compound	symmetry	method	result
C8H12ClN3O	P-1	HSE06	calculated E_g (direct) 4.73 eV; calculated E_g (with SOC) 4.65 eV
Cr2 Ga1 O8 Rb1	C2/m	HSE06	calculated VBM–CBM gap 3.76 eV
CuZn3InS5	P1	r²SCAN	average net Bader charge per Cu atom 0.53 e; average net Bader charge per Zn atom 0.96 e; average net Bader charge per In atom 1.34 e; average net Bader charge per S atom -0.95 e
CsHgCo2Br8	R-3	r²SCAN+U+rVV10	D(E_F) 0.89 per eV per atom
Mg2Ag6Ga3	P-1	r²SCAN	ω_p 5.49 eV; rms band velocity at the Fermi level 9.08 ×10⁵ m/s; interconnect figure of merit ρλ 15.8 ×10⁻¹⁶ Ω m²; minimum plasma energy ħω_p 4.95 eV; largest principal value of ω_p 6.17 eV; ρλ product along the best axis 13.5 ×10⁻¹⁶ Ω m²
Ga1 I4 Ti1	C2/m	r²SCAN+U+rVV10	valence band DOS mass 0.43 mₑ; N_V (300 K) 7.2e+18 cm⁻³; energy offset ΔE to the next same-spin valence band 0.80 eV
Ga4 Ge3 Mg1 Sr2	P-4m2	r²SCAN	strontium 4d density of states at the Fermi energy per eV per strontium atom 0.43; gallium 4s density of states at the Fermi energy per eV per gallium atom 0.16; gallium 4p density of states at the Fermi energy per eV per gallium atom 0.29; germanium 4s density of states at the Fermi energy per eV per germanium atom 0.15; germanium 4p density of states at the Fermi energy per eV per germanium atom 0.29
Co1 O6 Po1 Ra1	C2	r²SCAN+U	conduction-band effective mass 11.00 mₑ